Formula & Symmetry & Functional & E_form [eV atom⁻¹] \\
\hline
rhombohedral HfTi5B4N4 & R-3m, No. 166 & r2SCAN & -1.54 \\
Pd2Au2H & I4/mmm & r2SCAN & -0.05 \\
monoclinic Na2LaAg(BO3)2 & P21/c, No. 14 & HSE06 & -2.31 \\
In4P2Te2Se & Imm2 & r2SCAN+rVV10 & -0.42 \\
orthorhombic calcium scandium selenide (CaSc2Se3) & Immm, No. 71 & PBEsol & -1.76 \\
LiTa8Mo4N16 & P4/mmm & r2SCAN+rVV10 & -1.07 \\
CuMgHg2GaTe5 & C2221 & r2SCAN+rVV10 & -0.37 \\
orthorhombic InSn2TeSe2 & Imm2, No. 44 & r2SCAN & -0.40 \\